r2SCAN+rVV10 run on P63/mmc Hf2S(0001) on P63/mmc InSe(0001) (remark: this method failed a lab check: work of separation) finished: work per unit area to separate the interface into two free surfaces = 2.73 J m⁻²
r2SCAN+rVV10 with HSE06 band edges run on ZrSe2 (0001)/CuGaSe2 (101) heterojunction finished: valence band discontinuity ΔEv (positive if higher in ZrSe2) = -0.325 eV, conduction band discontinuity ΔEc (positive if higher in ZrSe2) = -0.843 eV